DFT results

Si vacancy with added 3 H near the interface of SiO2 on the polar faces of 4H-SiC, 0.7 Å inside 4H-SiC from interface 1, SiO$_2$/4H-SiC on the (0001) Si face by HSE06 (remark: one site in one model; the defect moves or rebonds away from this site; includes a wider rearrangement of the stack; not checked against measurements) => binding energy (positive if bound) relative to 3 separate atoms of interstitial H 7.0 Å into the 4H-SiC (Fermi level at the VBM of 4H-SiC) 2.99 eV, binding energy (positive if bound) relative to 3 separate atoms of interstitial H 7.0 Å into the 4H-SiC (Fermi level at mid-gap of 4H-SiC) 10.44 eV